Crystal	Space group	System	Method	Remark	Specific surface energy [J m-2]	measured
L10 NiCu(110) slab	-	10.6 Å film	LDA	doubtful: it includes the strain energy of another functional's geometry	2.44	-
TiMo(100) slab	Cmmm, No. 65	7.9 Å film	r²SCAN	doubtful: it includes the strain energy of another functional's geometry	2.59	-
zinc germanium nitride(10$\bar{1}$0) slab	R$\bar{3}$m, No. 166	4.3 Å film	PBEsol	-	1.90	-
SrCu$_2$Sb$_2$(100) slab	P4/nmm, No. 129	4.5 Å film	PET-OMat-S (machine-learned potential)	-	0.49	-
cubic sodium bismuthide(110) slab	-	16.1 Å film	PET-MAD-S 1.6 (machine-learned potential)	-	0.36	-
NiWO4	P2/c	(001) surface, 4.9 Å film	MACE-MPA-0 (machine-learned potential)	-	1.18	-
yttrium oxide(0001) slab	R$\bar{3}$c, No. 167	10.1 Å film	MACE-MPA-0 (machine-learned potential)	-	1.38	Y2O3 (cubic, Ia-3): mean surface energy = 1.66 J/m² (surface enthalpy)
rock-salt YN	Fm-3m	(001) surface, 7.4 Å film	PET-MAD-S 1.6 (machine-learned potential)	-	1.17	-
niobium pentoxide(010) slab	Pmmn, No. 59	6.4 Å film	PBE	doubtful: it includes the strain energy of another functional's geometry	0.53	-
ThCr2Si2-type BaPd2As2	I4/mmm	(100) surface, 9.0 Å film	PW91	doubtful: it includes the strain energy of another functional's geometry	0.71	-
LaTeF	P4/nmm	(100) surface, 10.6 Å film	r²SCAN+rVV10	doubtful: it includes the strain energy of another functional's geometry	0.73	-
OsS2	Pnnm	(100) surface, 9.0 Å film	PBE	doubtful: it includes the strain energy of another functional's geometry	2.06	-
ordered CoGe$_{0.5}$Si$_{0.5}$(001) slab	P2$_1$, No. 4	4.5 Å film	SevenNet-0 (machine-learned potential)	-	1.50	-
Zr$_2$Ir(101) slab	I4/mcm, No. 140	10.6 Å film	LDA	doubtful: it includes the strain energy of another functional's geometry	2.05	-
platinum diarsenide(10$\bar{1}$1) slab	P$\bar{3}$m1, No. 164	7.8 Å film	PBE	-	0.55	-
ordered Hf$_{0.5}$Zr$_{0.5}$O$_2$(100) slab	Pmmn, No. 59	7.1 Å film	PBE	doubtful: it includes the strain energy of another functional's geometry	0.93	-
ordered CdSe$_{0.25}$Te$_{0.75}$(010) slab	Cm, No. 8	4.6 Å film	MACE-MPA-0 (machine-learned potential)	-	0.14	-
TiNiSi$_2$(100) slab	Pmn2$_1$, No. 31	5.7 Å film	PBEsol	-	1.67	-
zinc-blende CdS	F-43m	(110) surface, 6.3 Å film	LDA	doubtful: it includes the strain energy of another functional's geometry	0.54	-
PbSnSSe(11$\bar{2}$0) slab	P3m1, No. 156	4.1 Å film	PBE	doubtful: it includes the strain energy of another functional's geometry	0.15	-
ordered Hf$_{0.4}$Ti$_{0.6}$N(001) slab	Immm, No. 71	22.9 Å film	PBEsol	-	3.16	-
HfSnO$_4$(110) slab	I4$_1$/amd, No. 141	9.6 Å film	MACE-MPA-0+D3(BJ) (machine-learned potential)	-	1.07	-
BiSbSe$_3$(010) slab	Cc, No. 9	11.2 Å film	PBE	doubtful: it includes the strain energy of another functional's geometry	0.15	-
molybdenum digermanide(001) slab	Pnma, No. 62	17.1 Å film	PW91	doubtful: it includes the strain energy of another functional's geometry	2.20	-